Calculated properties

FePdP (P4/nmm, tetragonal), Sb-for-P substitution, 1-in-8 replacement by DFT (r2SCAN) → spin polarisation near the Fermi level -53.38 %, net spin moment of the cell 7.514 μB, largest spin moment on one atom 1.591 μB
Bi2CuO4 (P4/ncc), Ni substituting for Bi, 1 in 8 by DFT (PBEsol) (remark: not the ground state; doubtful: the cells may be in different spin or electronic states, so their differences needn't come from the stated change) → spin polarisation near the Fermi level 4.58 %, net spin moment of the cell 2.723 μB
FeNi6(10-11) surface (R-3, rhombohedral), 4.1 Å slab by hybrid DFT (HSE06) (remark: doubtful) → spin polarisation near the Fermi level -1.08 %
HfCrN (P4/nmm, tetragonal), Mn-for-Cr substitution, 1-in-8 replacement by DFT (r2SCAN) (remark: doubtful) → spin polarisation near the Fermi level 6.88 %, largest spin moment on one atom 2.999 μB
HfTi3VN5 (Cm), neutral Ti vacancy (site 3 of 3), 30-atom cell by hybrid DFT (HSE06) → spin polarisation near the Fermi level -31.07 %, largest spin moment on one atom 1.720 μB
MnNi2Zn(110) surface (Fm-3m, cubic), 8.0 Å slab by HISS (remark: doubtful) → spin polarisation near the Fermi level -3.08 %
EuHg3, (0001)-cut slab, thickness ≈ 8 Å, Cd substituted for the outermost Eu by DFT (PBEsol) → spin polarisation near the Fermi level 19.26 %, largest spin moment on one atom 6.973 μB
perovskite erbium chromite(100) surface, 5.5 Å slab by DFT (PBEsol) (remark: doubtful: differences from other cells or methods may come from unequal k-meshes, smearings or other settings) → spin polarisation near the Fermi level -55.85 %